Calculated properties

When the (101̄0) surface of CdO (space group P6₃/m, #176) (12.3 Å thick film) is calculated with DFT (PBEsol), the E_vac − E_CBM is 5.1 eV.